First-principles data

1. adsorbate-free Ir(111), band of the rock of CH3 bonded to Pt (mixed with the bend of CH bonded to two C and Pt; 5 modes per cell) at the reacting site after the step Pt(MeCp)Me3 → Pt(MeCp)Me2* + Me*, A_cell = 1.0 nm²: r2SCAN+rVV10 (remark: such values missed their lab check in r2SCAN+rVV10; other bonds also changed, which the equation doesn't show; the product may have lower forms) ν̃_harm of the band's lowest-wavenumber component 771 cm^-1, highest harmonic frequency in the band 833 cm^-1
2. the aqueous cleavage of the Si-Ge bond of Si(GeH3)(OH)2-GeH3 (a cluster model of SiGe) by HF, 6 further explicit waters, etchant at 1 mol/L, associative path: ωB97M-V/SMD//B3LYP-D4 (remark: this method missed its lab check) product complex (PC) electronic energy relative to infinitely separated reactants -154.7 kJ mol⁻¹
3. the reaction Al(Me-amd)I2* → Al(Me-amd)I* + I* on Al/Cu-terminated θ-CuAl2(101), Me-amd: N,N'-dimethylacetamidinate: RPBE//rev-vdW-DF2 (remark: the saddle has no imaginary mode on a rigid slab) reaction barrier measured from the adsorbed reactant 0.06 eV, TS energy vs. gas-phase reactant -0.02 eV
4. freestanding TiO2 thin film with (110) surfaces and 4 cation layers derived from the orthorhombic α-PbO2-type structure (Pbcn), indexed with a = 4.5 Å, b = 5.5 Å, c = 4.9 Å, coverage of 2 HF per 35 Å² on each surface: one-shot HSE06 on r2SCAN+rVV10 orbitals and geometries (remark: not checked against measurements; sensitive to the arrangement of H) change in ionization potential relative to the bare film (from the bulk VBM, averaged over both surfaces) 0.60 eV
5. β-Si3N4(0001) slab capped with 6.0 OH/nm² and 6.0 NH/nm², etch step (*N)Si(OH)3 + H2O(g) → *NH + Si(OH)4(g) (H2O breaking the last Si-N back bond, with a neighbouring group of the surface as the proton's relay; once the site has reacted with 2 H2O), 1.50 nm² slab model: transition-state theory on HSE06-D3(BJ)//r2SCAN+rVV10 with a CCSD(T) cluster correction (remark: r2SCAN+rVV10 missed its lab check on barriers; the reference surface relaxed to a lower form; the surface is metastable, as it has a lower form) base-10 logarithm of the reaction rate in s⁻¹ per unoccupied site, starting from the gaseous reactant at 1 Torr and 25 °C -22.0, base-10 logarithm of the reaction rate in s⁻¹ per unoccupied site, starting from the gaseous reactant at 1 Torr and 250 °C -12.4, base-10 logarithm of the reaction rate in s⁻¹ per unoccupied site, starting from the gaseous reactant at 1 Torr and 600 °C -7.2, log10 k (k in s⁻¹, reaction from the adsorbed state, 25 °C) -19.9, log10 k (k in s⁻¹, reaction from the adsorbed state, 250 °C) -6.5, log10 k (k in s⁻¹, reaction from the adsorbed state, 600 °C) 0.6
6. Ru(0001), with a quarter layer of O in hcp hollows (2×2), N atom (bonded to 2 H and C, and to Ru of the surface) of intact adsorbed MeNH2, coverage 0.99 per nm²: PBEsol ΔSCF on r2SCAN+rVV10 geometries (remark: not checked against measurements) core-level N 1s binding-energy shift (relative to N bonded to 2 H and C in gaseous MeNH2, after adding the adsorbate-free surface's work function) -0.08 eV
7. Mo(CH2CHCH2)4* dissociation into Mo(CH2CHCH2)3* and CH2CHCH2* on Mo(110) with 9.1 preadsorbed NH per nm², lateral cell area: 1.75 nm²: RPBE//rev-vdW-DF2 (remark: the layer has a lower arrangement that the search missed; it binds differently on the clean surface) ΔΔE_TS (covered − clean, each vs. gas phase) 1.82 eV
8. amorphous In-Zn oxide (In:Zn = 5:1), In atom (bonded to 6 O; 3.92 Å from the defect) at an O vacancy (charge 0; the missing O was bonded to 2 In and 2 Zn; nearest metals In at 1.6 Å, Zn at 1.9 Å, In at 2.2 Å, Zn at 2.7 Å and In at 3.8 Å): LAK on r2SCAN geometries (remark: such values missed their lab check, which had only other elements; a learned potential made the glass; it may ionize in a larger cell; the sign means little, as η is near 1) ¹¹⁵In C_Q 110 MHz
9. In on Hf's site near the interface of amorphous HfO2 on amorphous InGa3Zn2O8, 5.7 Å into the amorphous HfO2 from interface 2, at a site bonded to 7 O: r2SCAN (remark: one site in one model; shallow levels aren't counted; includes a wider rearrangement of the stack) stable charge state at the a-InGa3Zn2O8 VBM 1 e, most stable charge state when EF lies at the CBM of a-InGa3Zn2O8 -1 e
10. amorphous indium-zinc oxide (1:2 In:Zn), O atom (bonded to 3 In and 1 Zn; 3.21 Å from the defect) at an O vacancy holding one H (charge +1; as H on metal; the missing O was bonded to 2 In and 2 Zn; nearest metals Zn at 1.9 Å, In at 2.3 Å, Zn at 2.6 Å, In at 2.7 Å and Zn at 3.1 Å): r2SCAN (remark: not checked against measurements; a learned potential made the glass; without the cell's charged background, about 0.2 eV higher per unit of positive charge; with the core hole its sign may differ) initial-state O 1s core-level binding energy shift relative to the O average in the defect-free film 0.10 eV, defect-induced initial-state shift in the O 1s binding energy of the same atom 0.11 eV
11. reaction TiCpCl3* + H* → TiCpCl2* + HCl* on Si/Ti-terminated Ti5Si3(0001): harmonic transition-state theory on r2SCAN+rVV10//rev-vdW-DF2 (remark: the same calculation in rev-vdW-DF2 missed its lab check on barriers; run without spin, with rev-vdW-DF2's change with spin added; the program warned about an electronic state; an adsorbate's ring lies on the surface, and has nearly left its metal; the path's real top is probably higher; only an estimate, as no saddle converged) log10 of the reverse rate constant in s⁻¹ at 300 °C, per site at unit coverages 7.7
12. reaction Mo((CH3)3CN)2* → Mo(CH3C(CH2)(CH3)N)((CH3)3CN)* + H* on Mo/Si-terminated tetragonal MoSi2(110): harmonic transition-state theory on rev-vdW-DF2 (remark: this method missed its lab check on barriers) log10 of the forward rate constant in s⁻¹ at 200 °C -2.0, log10 of the forward rate constant in s⁻¹ at 300 °C 0.5, log10 of the forward rate constant in s⁻¹ at 400 °C 2.3, log10 of the reverse rate constant in s⁻¹ at 300 °C, per site at unit coverages 2.1
13. cubic Y2O3 (Ia-3), Cu on Y's site, on the Y site with 6 O neighbours at a mean 2.28 Å, net spin 2 μB at charge +2 and 1 μB at charge +1: HISS (remark: the same atoms are lower as another defect; such values missed their lab check) emission linewidth at 0 K for electron capture by the +2 charge state 0.55 eV
14. zinc-blende CdS (F-43m, No. 216), Ba substitutional on Cd (Ba_Cd): r2SCAN nearest-neighbor Ba-S distance (charge state +1) 2.93 Å, barium displacement from the lattice site in the +1 charge state 1.05 Å
15. clean InP(110), reaction GeH4(g) → GeH3* + H* (dissociative adsorption; GeH3 goes to the In atom and H to the P atom) at two bonded surface atoms (bare In and bare P), 1.47 nm² cell: r2SCAN+rVV10 (remark: this method missed its lab check on barriers) forward reaction barrier from the adsorbed state 1.29 eV, ETS relative to separated reactants 0.92 eV, activation energy for the back reaction 1.33 eV, overall reaction barrier, maximum energy rise from any state to a subsequent state 1.29 eV
16. GaAs(110) surface without adsorbates, reaction Ga(C2H5)3(g) → Ga(C2H5)2* + C2H5* (dissociative adsorption; Ga(C2H5)2 goes to the As atom and C2H5 to the Ga atom) at two top atoms that face each other across a trough (bare Ga and bare As), lateral cell area of 1.35 nm²: ωB97M-V//r2SCAN+rVV10 (remark: r2SCAN+rVV10 missed its lab check on barriers) forward reaction barrier from the adsorbed state 0.05 eV, ETS relative to separated reactants -1.28 eV, activation energy for the back reaction 0.24 eV, overall reaction barrier, maximum energy rise from any state to a subsequent state 0.05 eV
17. gas-phase dissociation Pt(OH)(dmap)⁺ → Pt(OH)⁺ + dmap, dmap: 1-dimethylamino-2-propoxo: ωB97M-V//ωB97X-D3(BJ) (remark: not checked against measurements) dissociation energy D_0 5.90 eV
18. amorphous indium-zinc oxide (1:5 In:Zn), O atom (bonded to 1 In and 3 Zn; to 4 Zn without the defect; 3.75 Å from the defect) at interstitial H (charge +1; as a hydroxyl; nearest metals In at 2.5 Å, Zn at 2.5 Å, Zn at 2.6 Å, Zn at 2.8 Å and Zn at 2.8 Å): r2SCAN (remark: such values missed their lab check; a learned potential made the glass; includes a lasting rearrangement of the glass) nuclear quadrupole coupling constant C_Q of ¹⁷O -1.88 MHz, electric-field-gradient (EFG) asymmetry η 0.69
19. low-density amorphous structure of InGaZnO4 at 5.53 grams per cubic centimetre, O atom (neighbours Ga at 1.77 Å (which has 3 O), In at 2.18 Å (5 O), In at 2.21 Å (5 O); 2.66 Å from the defect) at an O vacancy (charge +2; the missing O was bonded to 1 In, 1 Ga and 2 Zn; nearest metals Ga at 2.4 Å, In at 2.5 Å, Zn at 2.5 Å, Zn at 2.8 Å and Ga at 3.2 Å): r2SCAN with a full core hole (remark: such values missed their lab check; a learned potential made the glass) change in oxygen K-edge X-ray absorption onset energy from that of the same atom without the defect -0.71 eV, O K-edge NEXAFS centroid shift referenced to the same atom without the defect -0.18 eV
20. In-Ga-Zn oxide (amorphous, 3:2:1 metal atomic ratio), O atom (bonded to 2 In, 1 Ga and 1 Zn at 1.95 to 2.28 Å), undefected host, quenched structure no. 3: r2SCAN with semicore states (remark: such values missed their lab check; a learned potential made the glass) nuclear quadrupole coupling constant C_Q of ¹⁷O 1.44 MHz
21. interface of SiO2 on Si0.5Ge0.5(001) (strained to match Si) with a nearby Si dangling bond whose three back bonds go to Ge, O and Si, 0.7 Å into the Si0.5Ge0.5 from interface 2, total charge 0, reaction: Si• + H2O → Si-OH + H: r2SCAN+rVV10 (remark: one path at one site in one model; the released atom ends up bonded, not free; the bonds that change differ from those named; only one step of a longer route, starting from an intermediate; not checked against measurements) barrier height for the reverse reaction 0.83 eV
22. amorphous In-Ga-Zn oxide (In:Ga:Zn = 2:3:1), Ga atom (bonded to 4 O; to 5 O without the defect; 2.40 Å from the defect) at an O vacancy (charge 0; the missing O was bonded to 1 In and 2 Ga; nearest metals In at 1.3 Å, Ga at 1.8 Å, Ga at 2.4 Å, In at 3.3 Å and Zn at 3.5 Å): LAK on r2SCAN geometries (remark: such values missed their lab check; a learned potential made the glass) ⁷¹Ga quadrupole coupling constant (C_Q) 25.1 MHz
23. amorphous HfSiO4, reaction Hf-O + HBr → Hf-Br + H-O of one molecule with one Hf-O bond, at one 2.11 Å bond picked as typical, with the attacked Hf bonded to 6 O, and the leaving O to 1 Si and 2 Hf at angles of 92° and 135° to the bond: r2SCAN on r2SCAN+rVV10 geometries (remark: the same calculation in r2SCAN+rVV10 missed its lab check on reaction energies; a learned potential made the glass; other bonds change too; the search is unsure in glasses with a metal; the attacked bond doesn't fully break) ΔE_rxn (vs. free molecule + empty glass, negative = favourable) 1.55 eV
24. an N vacancy near the interface of SiO2 on GaN(1-100), 0.5 Å into the GaN from interface 1, at a site bonded to 3 Ga + 1 Si: HISS (remark: one site in one model; a metastable level in HSE06; the defect moves or rebonds away from this site; includes a wider rearrangement of the stack; the same calculation in HSE06 missed its lab check) +3/+2 CTL relative to the GaN VBM 2.54 eV
25. bixbyite In2O3 (Ia-3, No. 206), vacancy–Mo defect pair (V_In–Mo_In), 6-fold O-coordinated In site (mean distance 2.19 Å) and 6-fold O-coordinated In site (mean distance 2.19 Å), total magnetic moment 0 μB for q = +2 and 1 μB for q = +1, metastable configuration for q = +1: HSE06 (remark: one charge is never the lowest (negative U); the host also self-traps holes; such values missed their lab check) emission FWHM at 0 K for hole capture in charge state +1 0.44 eV
26. SiCl2CH3 adsorbed on Si/Ti-terminated C54-TiSi2(131) (axes a < b < c): rev-vdW-DF2 (remark: some starts fell apart, so it may be short-lived) shortest Si–Ti bond length between adsorbate and surface 2.56 Å, shortest Si(adsorbate)–Si(surface) bond length 2.84 Å, shortest Cl–Ti bond length between adsorbate and surface 2.40 Å, C–H bond distance in the adsorbate 1.10 Å, C–Si bond distance in the adsorbate 1.88 Å, r_max(Si–Cl), adsorbate-internal bonds 2.40 Å
27. In-Ga-Zn oxide (amorphous, 5:1:3 metal atomic ratio), O atom (bonded to 3 In and 1 Zn; 3.32 Å from the defect) at an O vacancy (charge 0; the missing O was bonded to 2 In and 2 Zn; nearest metals Zn at 1.5 Å, In at 1.9 Å, In at 2.0 Å, Zn at 2.9 Å and Zn at 3.5 Å): LAK on r2SCAN geometries (remark: such values missed their lab check; a learned potential made the glass; the structure isn't a minimum in HSE06) nuclear quadrupole coupling constant C_Q of ¹⁷O -1.23 MHz
28. MFM capacitor at 0 V (ferroelectric: Pca21 Hf0.5Zr0.5O2 (111), both electrodes: Ir (111)), 6 cation planes thick, ordered alloy, fcc Ir strained to fit the film, abrupt single-domain model, polarization counted from cubic fluorite, polarized from bottom to top, with one O vacancy in the outermost layer at the bottom interface, one per 45 Å², neutral cell: LDA on r2SCAN+rVV10 geometries (remark: not checked against measurements) energy of vacancy formation (uncorrected, O2 reservoir at 0 K) 3.11 eV
29. amorphous In-Ga-Zn oxide (In:Ga:Zn = 1:1:4), O atom (bonded to 1 In and 3 Zn; 3.13 Å from the defect) at an O vacancy holding one H (charge -1; as H on metal; the missing O was bonded to 1 In and 2 Zn; nearest metals Zn at 1.6 Å, Zn at 1.8 Å, In at 1.8 Å, In at 2.8 Å and Zn at 2.8 Å): HSE06 on r2SCAN geometries (remark: such values missed their lab check; a learned potential made the glass; metals trap two of the electrons, and in HSE06 such forms are almost never as stable as charge +1) nuclear quadrupole coupling constant C_Q of ¹⁷O -1.63 MHz
30. a single Na adatom on monolayer MoTe2: rev-vdW-DF2 (remark: the same calculation in r2SCAN+rVV10 missed its lab check on barriers) hopping diffusion barrier E_hop along the lowest-barrier direction 0.066 eV
31. slab model of the tetragonal HfO2 (110) surface (P42/nmc, free-standing, 8 cation layers), indexed using lattice constants 3.6 × 3.6 × 5.2 Å, uncoated, variable-cell relaxation in plane, as-cut area basis: r2SCAN+rVV10 (remark: not checked against measurements) ε1, the larger in-plane principal strain relative to bulk (tensile positive) -0.46 %
32. wurtzite AlN(0001) capacitor with short-circuited Pt(111) electrodes, 8 cation planes thick, fcc Pt strained to fit the film, single domain, with 1/3 F added for each outermost cation at its top interface, polarized away from the top interface: TASK on r2SCAN+rVV10 geometries (remark: the same calculation in HSE06 missed its lab check; an interface reacted) electron barrier Φe at the interface with negative bound polarization charge 3.93 eV, electron SBH at the interface on the head side of the polarization vector 4.45 eV, hole barrier height for polarization directed away from the interface 2.09 eV, Schottky barrier for holes ΦBp (P toward the contact) 1.58 eV